Within PBEsol, Co3 Mn2 Ta1 (010) (Cmmm) (12.3 Å thick layer) is found to have a mean distance to the nearest neighbour of 2.437 Å, a distance between the film's outermost nuclei of 10.39 Å and a shortest distance between two atoms of 2.327 Å. Within PBEsol, Al1 Co2 (100) (Cmmm) (6.0 Å thick layer) is found to have a mean distance to the nearest neighbour of 2.382 Å, a distance between the film's outermost nuclei of 4.144 Å and a shortest distance between two atoms of 2.327 Å. Co1 O6 Se1 Sr1 (11-20) (P312) (4.9 Å thick layer) was studied in r2SCAN, where its mean distance to the nearest neighbour equals 1.802 Å, its distance between the film's outermost nuclei equals 4.542 Å and its shortest distance between two atoms equals 1.635 Å. Within PBEsol, Cr1 Hf1 P1 (10-10) (P-62m) (17.0 Å thick layer) is found to have a mean distance to the nearest neighbour of 2.457 Å, a distance between the film's outermost nuclei of 15.75 Å and a shortest distance between two atoms of 2.324 Å. Within PBEsol, Au2 Ca1 Sn2 Sr1 (11-20) (P-3m1) (7.2 Å thick layer) is found to have a mean distance to the nearest neighbour of 2.901 Å, a distance between the film's outermost nuclei of 5.433 Å and a shortest distance between two atoms of 2.728 Å. Au1 La8 Zn2 (010) (C2/m) (7.8 Å thick layer) was studied in r2SCAN, where its mean distance to the nearest neighbour equals 3.052 Å, its distance between the film's outermost nuclei equals 5.816 Å and its shortest distance between two atoms equals 2.989 Å. Within r2SCAN, Mo1 Ta3 W1 (010) (C2/m) (9.1 Å thick layer) is found to have a mean distance to the nearest neighbour of 2.689 Å, a distance between the film's outermost nuclei of 6.789 Å and a shortest distance between two atoms of 2.630 Å. Pu1 Sb1 (001) (Fm-3m) (12.3 Å thick layer) was studied in PBEsol, where its mean distance to the nearest neighbour equals 3.047 Å, its distance between the film's outermost nuclei equals 9.518 Å and its shortest distance between two atoms equals 3.022 Å. Within r2SCAN, In1 Li2 Mg1 (110) (Fm-3m) (11.7 Å thick layer) is found to have a mean distance to the nearest neighbour of 2.852 Å, a distance between the film's outermost nuclei of 10.11 Å and a shortest distance between two atoms of 2.798 Å. Within r2SCAN, Mo1 Ni2 Ti3 (110) (P4/mmm) (6.6 Å thick layer) is found to have a mean distance to the nearest neighbour of 2.528 Å, a distance between the film's outermost nuclei of 4.406 Å and a shortest distance between two atoms of 2.397 Å. Within PBEsol, Ge2 La1 Mn3 (10-10) (P6$_{3}$/mmc) (7.0 Å thick layer) (remark: doubtful) is found to have a mean distance to the nearest neighbour of 2.441 Å, a distance between the film's outermost nuclei of 6.031 Å and a shortest distance between two atoms of 2.251 Å. The (0001) surface of La3Co3Sb (P63/m) (6.4 Å film) was studied in PBEsol, where its mean distance to the nearest neighbour equals 2.338 Å, its distance between the film's outermost nuclei equals 4.385 Å and its shortest distance between two atoms equals 2.091 Å.